crystal; space group; case; theory; remark; result
gaseous InMe2(NC4H8); -; name: dimethyl(pyrrolidino)indium; binary-encounter-Bethe (BEB) theory on Hartree-Fock orbitals with an ωB97M-V threshold; not checked against measurements; "k_iz (Maxwellian, T_e = 2 eV) 8.8e-16 m³/s; k_iz (Maxwellian, T_e = 3 eV) 5.6e-15 m³/s; k_iz (Maxwellian, T_e = 5 eV) 3.2e-14 m³/s; k_iz (Maxwellian, T_e = 10 eV) 1.6e-13 m³/s"
dissociative attachment process e + HfF3(NH3) → F⁻ + HfF2(NH3) in the gas phase; -; -; PBE0-D3(BJ)//ωB97X-D3(BJ); "not checked against measurements; the spin-orbit correction may lower a closed shell slightly too much"; 0 K thermochemical limit for the reaction 3.48 eV
theta-TaN; -; cadmium incorporated on the tantalum sublattice; RPBE; not checked against measurements; "lowest eigenvalue of the elastic dipole tensor (positive for lattice expansion) 3.8 eV; middle principal value of the elastic dipole tensor P_ij (positive = expands the crystal) 10.8 eV; largest eigenvalue of the defect force-dipole tensor (positive when the defect expands the lattice) 10.8 eV"
NH2/NH-terminated amorphous Si3N4 (4.3 NH2/nm², 4.3 NH/nm²); -; "tricarbonyl(trimethylenemethane)ruthenium adsorbed on a full inhibitor layer of acetic acid (bound by AcOH + NH2* → C2H3O2* + NH3; 4.3 per nm²), less one molecule per cell,, 1.16 nm² cell"; transition-state theory on HSE06-D3(BJ)//r2SCAN+rVV10; "not checked against measurements; one patch of a glass that a learned potential made; the slab has a lower form; with estimated vibrations"; "Arrhenius activation energy of molecular desorption at 250 °C 0.55 eV; log10[k_des,mol (s⁻¹)] at 150 °C 11.0; log10[k_des,mol (s⁻¹)] at 250 °C 12.3; log10[k_des,mol (s⁻¹)] at 350 °C 13.1"
model 2 of the GeO2/Ge(001) interface; -; "Ge atom (bonded to 4 O at 1.74 to 1.77 Å; 4.8 Å into the amorphous GeO2 from the interface) in a stack"; HSE06 hybrid DFT; one small model of the interface; IAO partial charge on Ge in the ground state 1.66 e
a-In–Ga–Zn–O with cation ratio In:Ga:Zn = 1:3:6; -; O atom (bonded to 2 Ga and 2 Zn at 1.88 to 2.10 Å), defect-free, quenched sample 2; r2SCAN with semicore states; "such values missed their lab check; a learned potential made the glass"; electric quadrupole coupling constant C_Q of the O-17 nucleus 2.86 MHz
SiO2 on Si3N4; -; "O atom (bonded to 2 Si at 1.62 Å with an angle of 124°; 5.5 Å into the amorphous SiO2 from the interface) in a stack"; HSE06 hybrid DFT; one small model of the interface; IAO partial charge on O in the ground state -0.92 e
neutral P atom interacting with a neutral Xe atom in vacuum; -; lowest electronic state found, relative to the separate atoms; scalar-relativistic LDA; not checked against measurements; "pair interaction energy at an interatomic distance of 3.25 Å -0.045 eV; pair interaction energy at an interatomic distance of 3.5 Å -0.077 eV; pair interaction energy at an interatomic distance of 3.75 Å -0.074 eV"
unimolecular decomposition AlCl(NiPr2)⁻ → Cl⁻ + Al(NiPr2) in vacuum; -; -; ωB97M-V//ωB97X-D3(BJ); not checked against measurements; fragmentation energy at 0 K 1.44 eV
PdGa5; I4/mcm, #140; r2SCAN structure; HSE06 + Boltzmann transport with a constant mean free path; "the same calculation in r2SCAN missed its lab check; so anisotropic that a polycrystal's value can lie far from the mean"; "ordinary R_H (B ∥ a, B → 0, 295 K) 2.75 ×10⁻¹⁰ m³/C; ordinary Hall coefficient R_0 in the low-field limit (T = 295 K, H ∥ c, negative for electrons) 1.45 ×10⁻¹⁰ m³/C; orientationally averaged weak-field ordinary Hall coefficient at 295 K 2.32 ×10⁻¹⁰ m³/C"
gaseous SnH(OH)3; -; name: hydridotrihydroxotin; binary-encounter-Bethe (BEB) theory on Hartree-Fock orbitals with an ωB97M-V threshold; not checked against measurements; "peak total electron-impact ionisation cross-section 8.67 Å²; peak position of the electron-impact ionization cross section 88 eV"
reaction Rh(CH2CHCH2)(CO)2* + O* → Rh(CH2CHCH2)(CO)* + CO2* on the Rh(111) surface; -; -; RPBE//rev-vdW-DF2; this method puts whole depositions too far uphill; reaction energy for separately adsorbed reactants and products 0.24 eV
the second transition state in the aqueous cleavage of the Si-N bond of Si(NHSiH3)(OSiH3)(OH)-NHSiH3 (a cluster model of silicon oxynitride) by OH⁻; -; "3 further explicit waters, etchant at 1 mol/L, associative path; at this point: H transfer"; ωB97M-V/SMD//B3LYP-D4; -; "WBI of the Si–N bond to the leaving group 0.48; intrinsic atomic orbital partial charge on the central silicon atom 1.77 e; net atomic charge of the leaving N from IAO population analysis -1.05 e"
first transition state in the aqueous cleavage of the Nb-N bond of NbO(OH)2-NHNbO(OH)2 (a cluster model of the oxidised surface of a nitride of Nb) by HF; -; "3 further explicit waters, etchant at 1 mol/L, a path on which the metal first binds the new group; at this point: Nb-F forms and H transfer"; B3LYP-D4/C-PCM; the vibrations don't confirm a saddle; "interatomic distance r(Nb-N) for the bond to the departing group 2.229 angstrom; length of the forming Nb–F bond 3.219 angstrom; bond angle between the attacking and departing groups 80 deg"
Er-doped polar orthorhombic ZrO2 (Pca2₁) with Er on 6.25% of cation sites and charge-compensating vacancies on 1.56% of O sites; -; stress-free, one quasi-random Zr30Er2O63 cell, uniform polarization reversal through the tetragonal structure; r2SCAN+rVV10; 4f levels left out; "volume per cation at the transition state 34.20 Å3; calculated band-gap energy (at the transition state) 4.08 eV"
zinc-blende GaSb; -; arsenic interstitial, with the pure elements as reservoirs; HSE06 hybrid DFT; "an unsure finite-size correction; a lower state may be missing; not checked against measurements"; "ΔH_f (E_F = E_VBM + E_g/2) 2.93 eV; most stable charge state with the Fermi level at midgap 1 e; formation energy at the VBM for charge state +1 2.49 eV; formation energy at the VBM for charge state 0 3.01 eV; formation energy at the VBM for charge state -1 3.56 eV"
single interstitial Cu atom in a-ZnSnO3; -; charge +2, Fermi level at mid-gap, mean over cells' lowest sites; PBEsol on r2SCAN geometries; "not checked against measurements; a learned potential made the glass"; "formation energy in the Cu-rich limit (bulk Cu reference) -0.47 eV; solution energy relative to an isolated Cu atom -4.55 eV"
clean Cu(111) surface; -; "dichlorobis(cyclopentadienyl)hafnium adsorbed on a full inhibitor layer of butanethiol (bound by BuSH → C4H9S* + ½ H2; 6.1 per nm²), 1.48 nm² cell"; r2SCAN+rVV10; not checked against measurements; adsorption energy for molecular (undissociated) adsorption, negative if favourable -0.45 eV
unsupported (001) nanosheet comprising 6 cationic layers of m-Hf0.5Zr0.5O2 (P21/c); -; Hf and Zr in alternate planes, with 1 HF taken up on each face per 27 Å² cell; r2SCAN+rVV10; "not checked against measurements; sensitive to the arrangement of H"; "average bond distance in metal layer 1 counting from the face with the higher vacuum energy 2.108 angstrom; average bond distance in metal layer 2 counting from the face with the higher vacuum energy 2.132 angstrom; average bond distance in metal layer 3 counting from the face with the higher vacuum energy 2.134 angstrom; average bond distance in metal layer 4 counting from the face with the higher vacuum energy 2.134 angstrom; average bond distance in metal layer 5 counting from the face with the higher vacuum energy 2.132 angstrom; average bond distance in metal layer 6 counting from the face with the higher vacuum energy 2.108 angstrom"
gas-phase dissociative ionization e⁻ + Ga(NMe3) → Ga⁺ + NMe3 + 2 e⁻; -; -; CCSD(T)//ωB97X-D3(BJ); not checked against measurements; 0 K thermochemical limit for the reaction 6.48 eV
gas-phase dissociative electron attachment e⁻ + GaCl2(NEt2) → GaCl2 + NEt2⁻; -; -; PBE0-D3(BJ)//ωB97X-D3(BJ); not checked against measurements; 0 K thermochemical limit for the reaction 2.40 eV
reaction Co(Cp)* → Co* + (Cp)* on Al/Co-terminated CoAl(110); -; -; optB88-vdW//rev-vdW-DF2; "this method puts whole depositions too far uphill; the program warned about an electronic state"; reaction energy for separately adsorbed reactants and products 0.83 eV
oxygen interstitial defect in a-Ga-Zn-O, Ga/Zn = 5/1; -; at a site where it rests at charge 0 as a peroxide ion, with O bonded to Ga at 1.88 Å, Zn at 2.33 Å, and O bonded to Ga at 1.96 Å, Zn at 2.05 Å; r2SCAN meta-GGA; "a learned potential made the glass; not checked against measurements, and a related check on crystals missed; one site in one model"; trap level E_t − E_v (0/-2) 1.10 eV
quartz (SiO2); P3221, #154; native silicon interstitial, net spin 1 μB at charge +3 and 0 μB at charge +2; DD-r2SCAN; "one charge is never the lowest (negative U); an unsure charge correction; such values missed their lab check"; "E_em^vert (e⁻ capture, initial q = +3) 5.56 eV; E_opt (vertical), electron photoionization to the conduction band from charge +2 9.46 eV; vertical emission energy for recombination of a valence band hole with the defect in charge state +2 1.12 eV; E_abs for hole photoemission to the valence band from q = +3 (vertical) 5.02 eV"
the reaction CH2C* → CHC* + H* on Al-terminated Al3Ti(110); -; -; rev-vdW-DF2; this method missed its lab check; E_TS − E_IS, with the adsorbed reactant as initial state 1.21 eV
wet-etch step in which HCl in water breaks the Ge-O bond of GeF3-OSiH3 (cluster model of the oxide formed on SiGe); -; 3 further explicit waters, etchant at 1 mol/L, its parts already together, associative path; ωB97M-V/SMD//B3LYP-D4; "this method missed its lab check; no saddle was found, so a constrained structure stands in for it"; electronic energy change from the separated reactants to the first transition state (forming the Ge-Cl bond) -26.0 kJ/mol
(023) twin boundary of C54-type TiSi2; -; with a the shortest axis and c the longest; RPBE; not checked against measurements; W_sep (work of separation) 2.23 J/m2
the gas-phase ligand exchange SiH(CH3)3 + AlCl3 → SiHCl(CH3)2 + Al(CH3)Cl2; -; -; r2SCAN-D4//ωB97X-D3(BJ); not checked against measurements; enthalpy change of the reaction at 298 K 32.0 kJ/mol
MgNi6Ge6; P6/mmm, #191; r2SCAN structure; PBEsol + Boltzmann transport with a constant relaxation time; "the same calculation in r2SCAN missed its lab check on Hall coefficients for a constant mean free path; so anisotropic that a polycrystal's value can lie far from the mean"; "ordinary R_H (B ∥ a, B → 0, 295 K) -3.17 ×10⁻¹⁰ m³/C; ordinary Hall coefficient R_0 in the low-field limit (T = 295 K, H ∥ c, negative for electrons) -5.29 ×10⁻¹⁰ m³/C; orientationally averaged weak-field ordinary Hall coefficient at 295 K -3.87 ×10⁻¹⁰ m³/C"
the gas-phase dissociative electron attachment e⁻ + GeHEt → GeH⁻ + C2H5; -; -; B2GP-PLYP-D3(BJ)//ωB97X-D3(BJ); not checked against measurements; 0 K thermochemical limit for the reaction 1.43 eV
amorphous InGaZnO4 of low density (5.24 g/cm³); -; "O atom (bonded to 1 In and 2 Ga; 2.93 Å from the defect) at an O vacancy holding one H (charge +1; as H on metal; the missing O was bonded to 2 In and 1 Ga; nearest metals Ga at 1.8 Å, In at 2.3 Å, In at 2.4 Å, Ga at 3.3 Å and In at 3.4 Å)"; LAK on r2SCAN geometries; "such values missed their lab check; a learned potential made the glass"; electric quadrupole coupling constant C_Q of the O-17 nucleus 4.17 MHz
gas-phase electron-impact dissociative ionization e + MoH(CO)3 → Mo(CO)3⁺ + H + 2e; -; -; PBE0-D3(BJ)//ωB97X-D3(BJ); not checked against measurements; 0 K thermochemical limit for the reaction 9.73 eV